Ti2NbPd (P4/mmm), (110) surface, t_film = 11.2 Å | r2SCAN+SOC | vacuum work function 4.19 eV
ZrIrSi (Pnma), (100) surface, 13.0 Å film | GGA-PBEsol | vacuum work function 4.83 eV
Ti3Ta2C4 (C2/m), (001) surface, t_film = 13.0 Å | r²SCAN | vacuum work function 3.78 eV
YAu4Sn (P4/mmm), (101) surface, t_film = 13.5 Å | HSE | vacuum work function 4.47 eV
BaIn (Cmcm), (010) surface, t_film = 6.2 Å | GGA-PBEsol | vacuum work function 2.08 eV
IrSn4 (Ccce), (010) surface, t_film = 17.2 Å | HSE | vacuum work function 4.48 eV
ThNiSi (I4_1md), (100) surface, t_film = 8.1 Å | GGA-PBEsol | vacuum work function 3.82 eV
MgGdAg (P-62m), (10-10) surface, 13.2 Å film | GGA-PBEsol (remark: not the ground state) | vacuum work function 3.17 eV
Nb5In2 (C2/m), (001) surface, 14.7 Å film | HSE | vacuum work function 3.82 eV
NbWS2Te2, Se dopant on a S site (SeS) (next to 2 Nb and 1 W) in a sheet, 1 out of 12 | GGA-PBEsol (remark: doubtful: the cells may differ in a second way, such as a distortion that only some of them made, so their differences needn't come from the stated change) | vacuum work function 4.94 eV
TaVMo, (100) thin film, ~8 Å thick, indexed on the ordered crystal's axes, outermost V replaced by Nb | GGA-PBEsol | vacuum work function 4.08 eV
Zr6Ga2Al, (10-10) film, about 13 Å thick (on the ordered crystal's own axes), with In for the outermost Ga | N12 | vacuum work function 3.67 eV
Sc6Ag5Sn (Immm), (001) surface, t_film = 14.4 Å | GGA-PBEsol | vacuum work function 3.72 eV
Al2Cu (P21/m), (010) surface, 5.6 Å film | HSE | vacuum work function 4.28 eV
RbPdF6, (11-20) thin film, ~8 Å thick, indexed on the ordered crystal's axes | WC (remark: doubtful) | vacuum work function 8.69 eV
MgZrAg (P4/nmm), (110) surface, t_film = 11.6 Å | GGA-PBEsol | vacuum work function 4.00 eV
AmCl3 (P6_3/m), (10-10) surface, t_film = 12.7 Å | GGA-PBEsol (remark: doubtful) | vacuum work function 6.51 eV
TiTa2Mo (Immm), (010) surface, t_film = 4.6 Å | r2SCAN+SOC | vacuum work function 4.61 eV
NbPd2 (I4/mmm), (110) surface, t_film = 4.7 Å | HSEsol | vacuum work function 4.68 eV
TaIr2Cu (I4/mmm), (100) surface, t_film = 7.9 Å | rev-vdW-DF2 | vacuum work function 5.08 eV
Sc2NiAl (P4/mmm), (110) surface, 4.5 Å film | r²SCAN | vacuum work function 3.54 eV
HfMoGe (Pnma), (100) surface, t_film = 10.4 Å | rev-vdW-DF2 | vacuum work function 3.53 eV
ScCo4Sn2Ge4 (I-42m), (100) surface, t_film = 9.7 Å | HSE | vacuum work function 4.58 eV
LaVNiP2 (I-4m2), (100) surface, t_film = 5.7 Å | r²SCAN | vacuum work function 3.83 eV
Sc2InS, (11-20) film, about 9 Å thick (on the ordered crystal's own axes), with Te for the outermost S | r²SCAN | vacuum work function 3.33 eV
OsOF3 (Cmcm), atomically thin sheet, 1L nanosheet | r2SCAN+D3(BJ)-ATM | vacuum work function 7.92 eV
CoSn (P6_3/mmc), (10-10) surface, t_film = 10.0 Å | GGA-PBEsol | vacuum work function 4.32 eV
La3Ga2Ge4 (C2/m), (110) surface, t_film = 12.0 Å | r²SCAN | vacuum work function 3.52 eV
Ti2ZnAl3 (Cmmm), (100) surface, t_film = 5.8 Å | GGA-PBEsol | vacuum work function 4.16 eV
RhZnSb (F-43m), (110) surface, t_film = 17.1 Å | GGA-PBEsol | vacuum work function 4.63 eV
Y4Sc3 (I4/mmm), (101) surface, 3.4 Å film | GGA-PBEsol | vacuum work function 3.07 eV
Sc2Pt5Zn, (100) thin film, ~8 Å thick, indexed on the ordered crystal's axes, outermost Pt replaced by Pd | r²SCAN | vacuum work function 3.88 eV